DFT results

optB88-vdW//r2SCAN+rVV10 run on OH-terminated amorphous SiO2 (4.1 OH nm⁻²), (3-aminopropyl)triethoxysilane adsorbed, in-plane cell area 1.45 nm² (remark: not checked against measurements; one patch of a glass that a learned potential made; the slab has a lower form) finished: molecular adsorption energy (negative if bound) = -2.03 eV